Crystal; Symmetry; Functional; Remark; Net moment [μB/atom]
Y17MnZr6O36; P1; DFT (r2SCAN); the magnetic order is undecided; 0.10
Y₂Bi₂O; C2/m; r²SCAN+rVV10; -; 0.00
Mg₄₀Zn₇GeN₃₂; Imm2; r²SCANh; -; 0.00
YTh₅; Cmmm; DFT (r2SCAN); -; 0.00
ordered LiAlSe₁.₅S₀.₅; C2; DFT (r2SCAN); -; 0.00
LaNi₄Ga₆; P6̄m2; DFT (r2SCAN); -; 0.00
Mn₃Zn₁₁; Immm; DFT (r2SCAN); the magnetic order is undecided; 0.00
Mg3Nb2O8; C2/c; DFT (r2SCAN); -; 0.00
Ba₂MgO₃; Immm; DFT (r2SCAN); -; 0.00
DyCu₄Al₈; I4/mmm; revTPSS; 4f moments left out; 0.00
ScAgAl₅; P4/mmm; DFT (r2SCAN); -; 0.00
Nd₃HoO₆; R3̄; DFT (r2SCAN); 4f moments left out; 0.00
Sr₈Cu₈BrF₃₁; Cm; r²SCANh; the magnetic order is undecided; 0.00
RbClF; I4/mmm; PBE0; -; 0.00
Na₂Pb₂S₃; C2/m; r²SCAN+rVV10; -; 0.00
BaGeN₂; Cmce; DFT (r2SCAN); -; 0.00
RbPbCl₃; Pnma; r²SCAN+rVV10; -; 0.00
NaAg₇Ga₈Se₈S₈; P1; r²SCANh; -; 0.00
V₃W₃Si₂; R32; DFT (r2SCAN); -; 0.00
BiNiSe; P2₁3; DFT (r2SCAN); the magnetic order is undecided; 0.04
CaHfSb₂; R3̄m; DFT-PBEsol; -; 0.00
Gd₂PdGe₂; C2/m; DFT (r2SCAN); the magnetic order is undecided; 0.00
Fe4Ni3; P-1; DFT (r2SCAN); -; 1.91
Ga₂GeS; I4̄2d; hybrid DFT (HSE06); -; 0.00